First-principles data

DyLa2Cs3S6 (C2/m) | r2SCAN+rVV10 (remark: 4f levels left out) | E above hull 9 meV atom⁻¹ | crystallographic density D_x 4.60 g cm⁻³
RuRbBrCl6 (P1), 99Ru Mössbauer effect | r2SCAN+rVV10 | δ_IS (Ru, rel. to Ru metal) -0.35 mm/s | Ru Mössbauer quadrupole coupling constant e²qQ 1.03 mm/s | V_zz at the Ru nucleus 13.4 ×10²¹ V/m² | (V_xx − V_yy)/V_zz at the Ru site 0.11
Ag2Mg10Ba (Fmmm) | r²SCAN | occupation n_5p per Ba atom 6.0 | DOS-weighted average of E − E_F over occupied Ba 5p states -13.62 eV | occupation n_4d per Ag atom 9.9 | DOS-weighted average of E − E_F over occupied Ag 4d states -5.10 eV
C6H9CdCl2N3S (P-1) | r2SCAN+rVV10 | E(VB) − E(VB−1) 0.01 eV